DFT results

formula	symmetry	system	method	remark	result	experiment
trigonal scandium hafnium nitride ScHf$_{2}$N$_{3}$	P$\bar{3}$m1, No. 164	-	r2SCAN	-	shear modulus 183 GPa; Young's modulus of elasticity 444 GPa	-
rhombohedral lutetium scandium hafnium nitride Lu$_{7}$ScHf$_{6}$N$_{14}$	R$\bar{3}$, No. 148	-	PBEsol	-	calculated density 12.49 g/cm^3; formation energy with respect to competing phases -2 meV per atom; N(E$_{F}$) 0.20 per eV per atom	-
hexagonal nickel gallium antimonide Ni$_{3}$Ga$_{2}$Sb	P6/mmm, No. 191	-	LDA	-	atomic volume 14.2 Å^3/atom	-
(0001) rhombohedral ordered K$_{1.75}$Na$_{0.25}$Sn$_{2}$O$_{3}$ surface	R32, No. 155	-	r2SCAN	may be polar	E$_{surf}$ 0.35 J/m2	-
Y2Ni17	R-3m	-	r2SCAN	-	largest site-resolved magnetic moment 0.65 μ_B; magnetic polarization J 0.45 T; spin polarization ratio at the Fermi energy (absolute value) 71 %; energy advantage of parallel spin alignment over the best alternative arrangement 52 meV per magnetic atom	Y2Ni17 (P63/mmc): saturation moment per atom = 0.242 μB (magnetic measurement)
Hg2Cd2TeSe3	P-4m2	(114) surface	r²SCAN+rVV10	-	E$_{surf}$ 0.35 J/m2	-
βII-Li$_{3}$O$_{4}$V	-	-	r²SCAN+U	-	ΔH$_{f}$ -2.50 eV/atom	-
(0001) hexagonal LaMoS$_{14}$Ta$_{3}$W$_{3}$ surface	P6$_{3}$/m, No. 176	-	r²SCAN+rVV10	-	depth of the valence band maximum below the vacuum level in semilocal DFT 3.33 eV; χ (semilocal DFT) 2.21 eV	-
orthorhombic ordered Mg$_{0.7}$Zn$_{0.3}$O	Cmmm, No. 65	-	HSE06	-	smallest HSE06 direct gap between the first and second conduction bands near the band edge (up to 5 eV) 2.10 eV	-
NbSbO5	P-1	-	HSE06	-	calculated direct gap E$_{g}$^dir 4.27 eV	-
(112) tetragonal zirconium gallium germanide ZrGa$_{2}$Ge surface	I$\bar{4}$m2, No. 119	-	r2SCAN	-	vacuum work function 4.26 eV	-
GdNb2O6	P-1	-	r2SCAN	-	elongation of the crystal's equilibrium form 1.37; equilibrium crystal shape (ECS) flatness 1.05; fraction of the Wulff shape covered by the predominant {hkl} family 21 %; Wulff-shape surface energy Σγ_hkl A$_{hkl}$/ΣA_hkl 0.88 J/m2; formation energy E$_{f}$ of 5 nm NPs -3.017 eV/atom; sphericity of the equilibrium crystal shape 0.90	-
trigonal Er$_{2}$O$_{2}$Se	P$\bar{3}$m1, No. 164	-	r2SCAN	4f moments left out	net magnetization 0.00 Bohr magnetons per atom	-
B2 InPd	-	-	LDA	-	mean E$_{vac}$ for a set of vacancies 0.34 eV	-
tetragonal Ti$_{6}$MnCu$_{4}$Cd$_{2}$ intermetallic	I4/mmm, No. 139	-	r2SCAN	-	incompressibility 130 GPa	-
cubic TiAl$_{12}$ intermetallic	Im$\bar{3}$, No. 204	-	r2SCAN	-	incompressibility 84 GPa	-
monoclinic LiMgNaSiTe$_{4}$	P2$_{1}$/m, No. 11	-	HSE06	-	calculated VBM–CBM gap 1.26 eV	-
trigonal BiCuO$_{18}$Sr$_{5}$Ti$_{5}$	P3, No. 143	-	r2SCAN	-	calculated density 5.72 g/cm^3; formation energy with respect to competing phases 29 meV per atom; cohesive energy of the solid 6.00 eV/atom	-
tetragonal silver copper tantalum sulfide AgCu$_{2}$TaS$_{4}$	P$\bar{4}$2m, No. 111	-	r2SCAN	-	ΔH$_{f}$ -0.68 eV/atom	-
orthorhombic cesium erbium arsenide Cs$_{3}$ErAs$_{2}$	Ibam, No. 72	-	r2SCAN	-	shear modulus 7 GPa; Young's modulus of elasticity 19 GPa	-
(10$\bar{1}$4) rhombohedral hafnium tungsten carbide Hf$_{3}$WC$_{4}$ surface	R$\bar{3}$m, No. 166	-	r2SCAN	-	vacuum work function 3.80 eV	-
(001) monoclinic ordered GaSe$_{0.5}$S$_{0.5}$ surface	C2/c, No. 15	-	r2SCAN	-	ionization potential 5.61 eV	-
(10$\bar{1}$0) hexagonal lithium magnesium antimonide LiMgSb surface	P6$_{3}$mc, No. 186	-	r²SCAN+rVV10	-	ionization potential 4.07 eV	-
hexagonal sodium gallium hafnium nitride NaGa$_{2}$Hf$_{2}$N$_{5}$	P6$_{3}$mc, No. 186	-	r2SCAN	-	shear modulus 83 GPa; Young's modulus of elasticity 211 GPa	-
monoclinic K$_{2}$O$_{4}$Ti	Cc, No. 9	-	HSE06	-	atomic volume 18.0 Å^3/atom	-
CsCuNpSe2S	Cmcm	-	r2SCAN	-	ΔH$_{f}$ -1.47 eV/atom	-
hexagonal beryllium hafnium telluride BeHfTe	P6$_{3}$/mmc, No. 194	-	r²SCAN+rVV10	-	atomic volume 20.9 Å^3/atom	-
B20 OsSi	-	compare: mixture	LDA against the same mixture relaxed again	-	ΔE$_{LDA}$ vs. competing-phase mixture 15 meV per atom	-
cubic cadmium rhodium sulfide CdRh$_{2}$S$_{4}$	Fd$\bar{3}$m, No. 227	-	HSE06	-	calculated VBM–CBM gap 1.94 eV	-
(001) monoclinic CGaGeTi$_{2}$ surface	P2$_{1}$/m, No. 11	-	r2SCAN	-	E$_{surf}$ 1.44 J/m2	-
rhombohedral B$_{2}$CaHfO$_{6}$	R$\bar{3}$, No. 148	-	HSE06	-	calculated direct gap E$_{g}$^dir 6.99 eV; calculated E$_{gap}$ with SO coupling 6.97 eV	-
LiBa2Ag16	R3m	-	r2SCAN	-	calculated density 8.50 g/cm^3; formation energy with respect to competing phases 3 meV per atom; cohesive energy of the solid 2.84 eV/atom; N(E$_{F}$) 0.24 per eV per atom	-